Formula  Space group  System  Method  Density of states within about 0.2 eV of the Fermi level [states/eV per atom]
Pt₃Ag  R3̄m  (112̄0) surface plane, film 8.3 angstroms in thickness  r2SCAN meta-GGA  1.351